DFT results

At the r2SCAN level, WC-type VN (remark: without LO-TO splitting) shows a highest zone-center phonon of 604 cm⁻¹.
At the Stillinger-Weber (force field) level, CdZnSSe [R3m, rhombohedral] (remark: without LO-TO splitting) shows a highest zone-center phonon of 425 cm⁻¹.